First-principles data

tetragonal WSi2 (0 0 1) surface, 7.8 Å film by DFT-PBE => workfunction 4.51 eV; vs measured: WSi2 (I4/mmm): work function = 4.7 eV (approximate mid-value of reported values)